gaseous SiF(OMe)3, name: fluorotrimethoxysilane
functional: binary-encounter-Bethe (BEB) theory on Hartree-Fock orbitals with an ωB97M-V threshold
remark: not checked against measurements
σ_ion (total, electron impact, 100 eV): 15.4 Å²
σ_ion (total, electron impact, 200 eV): 13.1 Å²
σ_ion (total, electron impact, 500 eV): 8.07 Å²
σ_ion (total, electron impact, 1000 eV): 4.99 Å²

Ti(CH3NCH2)(N(CH3)2)2Cp adsorbed on Si-terminated TiSi(210) (axes b < c < a)
functional: rev-vdW-DF2
remark: this method missed its lab check; some starts fell apart, so it may be short-lived
E_f (vs. Ti(s), CH₄(g), NH₃(g), H₂(g)): 8.65 eV

isolated neutral Cr–As atom pair, lowest electronic state found, spin-unrestricted
functional: scalar-relativistic Hartree-Fock
remark: unlike r2SCAN's
net unpaired electron count at an internuclear distance of 1 Å: 5
net unpaired electron count at an internuclear distance of 1.1 Å: 5
net unpaired electron count at an internuclear distance of 1.4 Å: 5
net unpaired electron count at an internuclear distance of 1.5 Å: 5

CrB-type ZrAl (space group Cmcm)
functional: r²SCAN+SOC
remark: not checked against measurements
ballistic-limit conductance per cross-sectional area, current crossing the (001) plane: 0.410 ×10¹⁵ S/m²
ballistic-limit conductance per cross-sectional area, current crossing the (100) plane: 0.816 ×10¹⁵ S/m²
ballistic-limit conductance per cross-sectional area, current crossing the (010) plane: 0.402 ×10¹⁵ S/m²
ballistic-limit conductance per cross-sectional area, current crossing the (110) plane: 0.792 ×10¹⁵ S/m²
ballistic-limit conductance per cross-sectional area, current crossing the (101) plane: 0.714 ×10¹⁵ S/m²
ballistic-limit conductance per cross-sectional area, current crossing the (011) plane: 0.410 ×10¹⁵ S/m²

NbP2 (space group C2/m)
functional: RPBE//rev-vdW-DF2
remark: not checked against measurements
formation enthalpy at 298 K including harmonic vibrational contributions, with solid Nb and black phosphorus as reference states: -0.702 eV per atom

diamond cubic silicon, defect pair of an As substitutional and a C interstitial defect (As_Si–Cᵢ), charge 0, spin 1/2, about Cs symmetry, nucleus: C with 2 Si at 1.85 to 1.86 Å and 1 As at 1.90 Å, part of the defect and with the most spin
functional: r²SCAN on HSE06 geometries
remark: sensitive to the k-mesh; in a test radical the isotropic part was over 25% off the all-electron value
isotropic HFCC for ¹³C: 126 MHz
dipolar ¹³C hyperfine coupling constant T (A∥ = a_iso + 2T): 55.7 MHz

decomposition SiH₂N(CH₃)₂* → SiHN(CH₃)₂* + H* over Ni-terminated δ-Ni₂Si(100), indexed with b < a < c
functional: harmonic transition-state theory on rev-vdW-DF2
remark: this method missed its lab check on barriers
log10 of the forward rate constant in s⁻¹ at 200 °C: 11.1
log10 of the forward rate constant in s⁻¹ at 300 °C: 11.5
log10 of the forward rate constant in s⁻¹ at 400 °C: 11.9
log10 of the site-normalized backward rate constant in s⁻¹ at unit coverages, 300 °C: 13.0

Hf-substituted perovskite BaTiO₃ (6 Hf on Ti sites per 8 formula units), one quasi-random cell, stress-free, space group P4mm, pseudocubic axes a ≤ b ≤ c
functional: PBEsol on r²SCAN+rVV10 geometries
remark: not checked against measurements
mean Ba Born charge Z* parallel to a: 2.75 e
avg. Ba Born effective charge (BEC, bb component): 2.75 e
average Born effective charge of Ba along the c axis: 2.79 e
mean Hf Born charge Z* parallel to a: 6.12 e
avg. Hf Born effective charge (BEC, bb component): 6.12 e
average Born effective charge of Hf along the c axis: 5.87 e

clean W(110) surface, reaction MoCl5 → MoCl4* + Cl* at a full inhibitor layer of butyl(dimethylamino)dimethylsilane (bound by SiMe2(nBu)(NMe2) → SiC8H20N* + ½ H2; 2.0 per nm²), less one molecule per cell,, 1.48 nm² cell
functional: r²SCAN+rVV10
remark: not checked against measurements; other bonds change too
ΔEr for forming the adsorbed products from the non-interacting reactants: -6.99 eV

Si2N2O (space group Cmc21), vacancy of N next to a vacancy of Si, charge +1, spin 1, about C1 symmetry, nucleus: Si with 1 O at 1.62 Å and 3 N at 1.72 to 1.74 Å, 1.72 Å from the atom with the most spin, mean of 2 alike
functional: DD-PBE0 on HSE06 geometries
remark: the isotropic part lacks core polarization
isotropic hyperfine constant a(²⁹Si): 16.2 MHz
²⁹Si anisotropic HFCC A_aniso (A∥ = A_iso + 2A_aniso): -0.29 MHz

NEt3 adsorbed on hydroxylated monoclinic ZrO2(-111), with 4.5 bridging OH per nm², coverage 0.75 per nm², intact
functional: r²SCAN+rVV10
deformation energy of the surface: 0.19 eV
deformation energy of the adsorbate: 0.19 eV
adsorbate-slab interaction energy, excluding deformation energies: -1.35 eV
Ec^nl contribution to E_ads: -0.58 eV

amorphous Al₂O₃ film surface with an areal OH density of 7.2/nm², reaction MoCl5 → MoCl4* + Cl* at a full inhibitor layer of trichloro(propyl)silane (bound by Si(nPr)Cl3 + H* → SiC3H7Cl2* + HCl; 2.7 per nm²), 1.11 nm² cell
functional: optB88-vdW//r²SCAN+rVV10
remark: not checked against measurements; in the adsorbed product the ligand only bridges to the surface; one patch of a glass that a learned potential made; the slab has a lower form
ΔEr for forming the adsorbed products from the non-interacting reactants: 0.11 eV

reaction Al(C2H5)(Cp)* → Al(C2H5)* + (Cp)* on Al/Ni-terminated NiAl(110)
functional: RPBE//rev-vdW-DF2
remark: no saddle was found on the path
energy barrier of the proposed pathway from the adsorbed reactant: 0.43 eV

amorphous InGaZnO4, O atom (bonded to 2 In, 1 Ga and 1 Zn; to 3 In and 1 Ga without the defect; 2.31 Å from the defect) at an O vacancy (charge +2; the missing O was bonded to 1 In and 3 Zn; nearest metals Zn at 2.0 Å, In at 2.2 Å, Zn at 2.4 Å, Zn at 2.7 Å and Zn at 3.3 Å)
functional: HSE06 on r²SCAN geometries
remark: such values missed their lab check; a learned potential made the glass; includes a lasting rearrangement of the glass
¹⁷O quadrupolar coupling constant C_Q: -2.75 MHz

ZrCo₃B₂ (space group P6/mmm), r2SCAN structure
functional: DFT-HSE06
remark: the lattice has imaginary phonons at 295 K in one or more functionals
vF (Fermi-surface average): 6.71 ×10⁵ m/s

gas-phase reaction Te(OiPr)2 → TeH(OiPr) + Me2CO
functional: ωB97M-V//PBE0-D3(BJ)
remark: not checked against measurements
ΔrH(298 K): 35.6 kJ/mol
reaction free energy at 298 K and 1 bar: -24 kJ/mol
reaction free energy at 500 K and 1 bar: -65 kJ/mol
reaction free energy at 700 K and 1 bar: -106 kJ/mol

beta-Si3N4 (space group P63/m), vacancy of N next to a vacancy of Si, on the N site with 3 Si neighbours at a mean 1.73 Å, net spin 3 μB at charge +2 and 2 μB at charge +1
functional: HISS
remark: the same atoms are lower as another defect; the spin is unsure; a real capture probably passes through an excited state; such barriers missed their lab check, and real ones can be far lower
classical hole capture barrier at charge +1 from the configuration coordinate diagram: 0.00 eV
hole capture barrier from Marcus theory (initial charge state +1): 0.00 eV

titanium aluminide (TiAl) (space group P4/mmm), O interstitial defect (Oᵢ), most stable site, O next to 1 Al and 4 Ti, O taken from O2 gas
functional: RPBE on rescaled r²SCAN geometries
remark: not checked against measurements; run without spin, though r2SCAN would give the crystal moments
energy of solution ΔE_sol (ZPE not included): -3.03 eV
energy of solution corrected for zero-point vibrations using r2SCAN frequencies: -2.99 eV

Y₂Al₃Si₂ (space group C2/m), r2SCAN structure, axes b < c < a
functional: HSE06 + Boltzmann transport with a constant mean free path
remark: not checked against measurements
relative resistivity change in a transverse magnetic field (orbital effect, averaged over three axes, B times mean free path of 100 T nm): 1.3 %
relative resistivity change in a transverse magnetic field (orbital effect, averaged over three axes, B times mean free path of 1000 T nm): 44 %
orbital Δρ∥/ρ0 averaged over three axes at Bℓ = 100 T·nm: 0.96 %
orbital Δρ∥/ρ0 averaged over three axes at Bℓ = 1000 T·nm: 32 %

Si0.5Ge0.5(100)-(2×1), with one H on each dimer atom, after replacing 1.6 H per nm² by Cl, 1.23 nm² cell
functional: r²SCAN+rVV10
remark: from a provisional projection; one random arrangement of the alloy
average ICOHP of intact back bonds to Ge and Si before modification, for surface Si that bonds to 1 added Cl: -5.32 eV
average ICOHP of intact back bonds to Ge and Si after modification, for surface Si bonded to 1 added Cl: -5.31 eV

amorphous In-Ga-O with In:Ga = 1:2, O atom (neighbours Ga at 1.82 Å (which has 3 O), Ga at 1.92 Å (4 O), In at 2.11 Å (6 O); 3.21 Å from the defect) at an O vacancy (charge +1; the missing O was bonded to 3 Ga; nearest metals Ga at 2.0 Å, Ga at 2.1 Å, Ga at 2.4 Å, Ga at 2.8 Å and Ga at 3.3 Å)
functional: HSE06 on r²SCAN geometries
remark: a learned potential made the glass; this form is never the stable one in HSE06
s-orbital spin population in the atom's PAW sphere: 0.004 electrons
p-orbital spin population in the atom's PAW sphere: 0.039 electrons

amorphous WO₃ with 4.1 × 10¹⁴ OH/cm² (model of W native oxide), reaction C4H9S* + H2O → BuSH + OH* at a full inhibitor layer of butanethiol (bound by BuSH + OH* → C4H9S* + H2O; 4.1 per nm²), 1.46 nm² cell, gas at 10 Pa
functional: transition-state theory on HSE06-D3(BJ)//r²SCAN+rVV10
remark: r2SCAN+rVV10 missed its lab check on layers' densities and losses; an approximate top, which may be no true saddle; one patch of a glass that a learned potential made; the loss may only thin the layer; with estimated vibrations
log10 of the net rate per site in s⁻¹ at 150 °C, ignoring competing reactions: -10.0
log10 of the net rate per site in s⁻¹ at 250 °C, ignoring competing reactions: -7.5
log10 of the net rate per site in s⁻¹ at 350 °C, ignoring competing reactions: -5.7
log10 of the net rate per site in s⁻¹ at 450 °C, ignoring competing reactions: -4.4

gas-phase dissociative ionization e⁻ + Mg(NH2)(OtBu) → Mg(NH2)⁺ + OtBu + 2 e⁻
functional: ωB97M-V//ωB97X-D3(BJ)
remark: not checked against measurements
thermodynamic threshold (T = 0 K): 11.22 eV

bare Ru(0001), reaction HfCp(NMe2)3 → C11H22HfN3* + H* (by C-H scission; HfCp(NMe2)3 = (cyclopentadienyl)tris(dimethylamido)hafnium) at a full inhibitor layer of HCOOH (bound by HCOOH → CHO2* + ½ H2; 7.6 per nm²), 1.57 nm² cell, gas at 10 Pa
functional: transition-state theory on rev-vdW-DF2//r²SCAN+rVV10
remark: not checked against measurements; a product has no bond to the surface, and might desorb; an unconfirmed saddle; assumes that the H is carried off; the inhibitors move aside, over an unknown barrier; with estimated vibrations
log10 of the net rate per site in s⁻¹ at 150 °C, ignoring competing reactions: -9.2
log10 of the net rate per site in s⁻¹ at 250 °C, ignoring competing reactions: -8.9
log10 of the net rate per site in s⁻¹ at 350 °C, ignoring competing reactions: -8.6